First-principles data

| crystal | space group | method | result |
|---|---|---|---|
| NbNiRuRh | Pmmm, #47 | r2SCAN | elastic modulus c44 172 GPa; elastic modulus c55 168 GPa; elastic modulus c66 172 GPa |
| V2CrPd | P4/mmm | r2SCAN | elastic modulus c44 59.3 GPa |
| Ti₂AuGa | P4/mmm, #123 | r2SCAN | elastic modulus c12 71.9 GPa |
| ScTiCr₄ | I4̄m2, #119 | r2SCAN | elastic modulus c12 32.6 GPa; elastic modulus c13 11.6 GPa |
| DyVO3 | P21/c | r²SCAN+U | elastic modulus c46 2.1 GPa |
| TiV2Ir | P42/mmc | r2SCAN | elastic modulus c33 370 GPa |
| CaCoO(AsO₄) | P2₁2₁2₁, #19 | r²SCAN+U | elastic modulus c11 190 GPa; elastic modulus c12 41.9 GPa; elastic modulus c13 58.9 GPa; elastic modulus c22 107 GPa; elastic modulus c23 42.5 GPa; elastic modulus c33 198 GPa |
| Y₄Rh₃Au | P4/mmm, #123 | r2SCAN | elastic modulus c66 12.3 GPa |
| Ag₄GaAl₈ | Pm, #6 | r2SCAN | elastic modulus c44 24.6 GPa; elastic modulus c55 18.8 GPa; elastic modulus c15 4.7 GPa; elastic modulus c25 3.1 GPa |
| BaMo(PO₄)₂ | P3̄, #147 | r²SCAN+U | elastic modulus c15 -0.7 GPa |
| V₆WFe | Amm2, #38 | r2SCAN | elastic modulus c44 41.9 GPa; elastic modulus c55 95.0 GPa; elastic modulus c66 63.7 GPa |